rev-vdW-DF2 predicts that CH3C(CH3)CH3/TiN(100) with mixed N/Ti termination has a shortest bond from adsorbate C to surface Ti of 2.26 Å and a C-C bond length within the adsorbate of 1.53 Å.
rev-vdW-DF2 gives AlEt3 adsorbed on bare C54-TiSi2(001) (molecular adsorption, coverage 0.64 nm⁻²) (remark: the thin slab distorts; the surface is metastable, as it has a lower form) a shortest bond from adsorbate C to surface Ti of 2.47 Å.